formula	symmetry	system	theory	surface energy per unit area [J m-2]
Al1 Os4 Sc1 Ta1 Ti1	No. 123	(312) surface	GGA-PBEsol	3.1